{"compound": "Se5 Te3 W4", "space_group": "Cm", "method": "PBEsol", "remark": "doubtful", "effective mass of electrons [m0]": 0.41}
{"compound": "C3 Ge1 O8", "space_group": "C2", "system": "[100] axis strained by +3%, remaining dimensions unchanged", "method": "r2SCAN", "effective mass of electrons [m0]": 0.87}